DFT results

[DFT-PBEsol] Cu diffusion along the coincidence interface of Ru(0001) with N-terminated WC-type TaN(0001), matched at 16:13 surface cells, rotated by 13.9°, TaN strained by 2.2% and 2.2% (remark: the same calculation in r2SCAN missed its lab check; an idealized interface; not relaxed in its magnetic state): relative stability of the Cu_Ru–V_Ru pair (energy above the most stable Cu state there) = 0.74 eV